Computed values

When a freestanding 0.64 nm thick membrane with (0001) surface orientation, made of ruthenium (space group P63/mmc, No. 194) (thickness: 3 atomic layers, top-side adsorbate: ordered Cl at 7.9 atoms/nm², temperature: 300 K, transport direction: [11-20], partitioning: atomic-sphere projection) is calculated with r²SCAN (remark: the adsorbed atoms are so close that they probably repel and overlap), the fraction of the ballistic conductance carried by the adsorbed Cl atoms is 3.4 %, the relative contribution of atomic layer 1 from the top to the ballistic conductance is 36.5 %, the relative contribution of atomic layer 2 from the top to the ballistic conductance is 20.5 % and the relative contribution of atomic layer 3 from the top to the ballistic conductance is 39.6 %.

We ran r2SCAN ΔSCF on r2SCAN+rVV10 geometries on a C atom (in CH2; bonded to 2 H, and to 3 Mo of the surface) of the adsorbed product of the step Me* → CH2* + H* (earlier: Me is adsorbed alone) on bare Mo(110) (coverage 0.89 per nm²) (remark: not checked against measurements; the product may have lower forms) and found that its carbon 1s core-electron binding energy shift (ΔCEBE) from C bonded to 4 H in gaseous CH4, after addition of the work function of the surface without adsorbate is -2.87 eV, its initial-state component of the C 1s XPS chemical shift with respect to C coordinated by 4 H in gaseous CH4, after addition of the adsorbate-free substrate's work function is 1.88 eV and its screening contribution to the C 1s binding energy shift with respect to C bound to 4 H in gaseous CH4, with the work function of the adsorbate-free surface added is -4.75 eV.

When an ordered monolayer of the carboxylic acid C11H5F17O2 (R-COOH → RCOO* + H*, R = 1H,1H,2H,2H-perfluorodecyl, H* on a surface anion) on bare monoclinic ZrO2(-111) (3.38 molecules per nm², 3 per cell) is calculated with rev-vdW-DF2, the number of gauche defects in the chains is 1 per cell, the mean molecule–substrate bond count is 2 per molecule and the average adsorbate–substrate bond length d(O–Zr) is 2.26 angstrom.

We ran rev-vdW-DF2//r2SCAN+rVV10 on the reaction MoCl5 → MoCl4* + Cl* on amorphous SiO2 with 4.1×10¹⁴ OH/cm² (slab cell with a surface area of 1.45 nm²) (remark: r2SCAN+rVV10 missed its lab check on barriers; one patch of a glass that a learned potential made; the slab has a lower form) and found that its barrier height measured from the adsorbed state is 2.92 eV and its transition-state energy relative to the separated reactants is 2.02 eV.

When SiCl2OC(CH3)(CHC(CH3)(O)) adsorbed on Si-terminated CoSi2(111) is calculated with rev-vdW-DF2 (remark: this method missed its lab check), the formation energy against CH4(g), H2O(g), SiH4(g), HCl(g) and H2(g) is 1.35 eV.

We ran r2SCAN+rVV10 on the reaction SiHCl* → SiCl* + H* (decomposition of an adsorbed fragment; the group's H moves to a surface Si atom that is two bonds from its site) bridging the two atoms of one dimer (Si and Si) on (001)-(2×1) surface of Si, clean away from the reaction site (lateral cell area of 2.36 nm²) (remark: the path was followed in a higher electronic state) and found that its ΔZPE of reaction is -0.01 eV.

When an O atom (neighbours Ga at 1.87 Å (which has 4 O), Zn at 2.04 Å (3 O), Zn at 2.06 Å (4 O), In at 2.18 Å (6 O); 2.69 Å from the defect) at interstitial H (charge -1; as H on metal; nearest metals Zn at 1.6 Å, Zn at 2.0 Å, In at 2.7 Å, Ga at 2.8 Å and Zn at 3.1 Å) in amorphous InGaZnO4 (cooled at 270 K/ps) is calculated with HSE06 ΔSCF on r2SCAN geometries (remark: not checked against measurements; a learned potential made the glass; usually not the lowest form at this charge; includes a lasting rearrangement of the glass; without the cell's charged background, about 0.2 eV higher per unit of positive charge), the O 1s core-level binding energy shift relative to the O average in the defect-free film is -0.14 eV.

When In in place of one Si atom 0.6 Å below the Co/Si-terminated CoSi(100) surface (In relaxes off the site) is calculated with BEEF-vdW on rescaled rev-vdW-DF2 geometries (remark: the same calculation in rev-vdW-DF2 missed its lab check on pure metals; the clean slab may be magnetic), the E_form(In_Si) with respect to InH3(g) − 3/2 H2(g) and solid Si is -0.80 eV.

We ran CCSD(T)//ωB97X-D3(BJ) on the reaction SF2Br(g) + e⁻ → SF2⁺(g) + Br⁻(g) + e⁻ (remark: not checked against measurements) and found that its 0 K thermochemical threshold energy is 7.18 eV.

When gaseous CF3CO (name: trifluoroacetyl radical) is calculated with ωB97M-V//ωB97X-D3(BJ) (remark: not checked against measurements), the first vertical ionization energy is 10.00 eV, the VEA is 0.99 eV and the anion VDE is 2.08 eV.

We ran RPBE//r2SCAN+rVV10 on the reaction Ti* + 4 CF3COOH(g) → Ti vacancy holding 4 H + Ti(CF3COO)4(g) at a top Ti atom (originally bonded to 5 O) on bare rutile-phase TiO2(110) slab (A = 1.15 nm² per surface cell) (remark: r2SCAN+rVV10 missed its lab check on which materials etch; sensitive to the slab's thickness) and found that its net reaction energy per atom removed is 0.22 eV.

We ran PBEsol ΔSCF on r2SCAN+rVV10 geometries on a C atom (bonded to 3 F, and to Ir of the surface) of intact adsorbed CF3 on adsorbate-free Ir(111) (θ = 0.98 nm⁻²) (remark: not checked against measurements) and found that its carbon 1s core-electron binding energy shift (ΔCEBE) from C bonded to 4 H in gaseous CH4, after addition of the work function of the surface without adsorbate is 4.05 eV.

When OH adsorbed on amorphous HfO2 with 6.7 OH per nm² (adsorbed without dissociation, 0.84/nm²) is calculated with HSE06-D3//r2SCAN+rVV10 (remark: not checked against measurements; one small patch, and a learned potential made the glass), the Ead (negative values indicate attraction to the surface) is -1.37 eV.

When LuTl3 (space group Pm-3m, No. 221) (cell and coordinates from the r²SCAN meta-GGA) is calculated with PBEsol + Boltzmann transport with a constant relaxation time (remark: the same calculation in r2SCAN missed its lab check on Hall coefficients for a constant mean free path), the 295 K ordinary Hall coeff. (low field, − for electrons, + for holes) is -2.49 ×10⁻¹⁰ m³/C.

When a pair made of interstitial H and a Si monovacancy in 3C-silicon carbide (space group F-43m, No. 216) (3C polytype, charge 0, spin 3/2, about C3v symmetry, nucleus: Si with 4 C at 1.88 to 1.89 Å, 4.61 Å from the atom with the most spin, mean of 3 alike) is calculated with r2SCAN on HSE06 geometries (remark: a state with opposed spins is lower; not HSE06's ground state), the net unpaired spin inside the atomic Voronoi polyhedron is 0.007 electrons.

We ran ωB97M-V without VV10//ωB97X-D3(BJ) on gaseous InEt3 (name: triethylindium) and found that its permanent dipole moment (PDM) is 0.03 D.